{"formula": "CaO3Sb", "sg": "#148", "case": "+3% shear strain between [11-20] and [0001]", "xc": "PBE0", "theoretical VBM–CBM gap [eV]": 3.21}
{"formula": "ZrTaNb", "sg": "P3m1", "xc": "MS1", "theoretical VBM–CBM gap [eV]": 0.00}
{"formula": "CaGeO7SiTi", "sg": "#1", "xc": "MACE-MPA-0+D3(BJ) (machine-learned potential)", "remark": "without LO-TO splitting", "top zone-centre optical mode [cm-1]": 906}
{"formula": "MnCuNi2Al4", "sg": "P4/mmm", "xc": "DFT (r2SCAN)", "theoretical VBM–CBM gap [eV]": 0.00}
{"formula": "C2F6Se", "sg": "P21/m", "xc": "rev-vdW-DF2", "mass density [g/cc]": 2.809, "average nearest-neighbor distance ⟨dNN⟩ [angstrom]": 1.508, "cell parameter a [angstrom]": 5.760, "lattice parameter b [angstrom]": 7.639, "c [angstrom]": 5.907, "lattice angle β of the conventional cell [degrees]": 99.18}
{"formula": "N2Sr3", "sg": "#167", "xc": "PET-MAD-S 1.6 (machine-learned potential)", "V/N [Å3/atom]": 22.6}
{"formula": "Br4GaHg", "sg": "#2", "case": "+1.5% biaxial strain in the (001) plane", "xc": "GW (G0W0@PBE)", "theoretical VBM–CBM gap [eV]": 4.20}
{"formula": "Ag2InF5", "sg": "Cmcm", "xc": "SevenNet-0+D3(BJ) (machine-learned potential)", "E_f [eV per atom]": -1.67}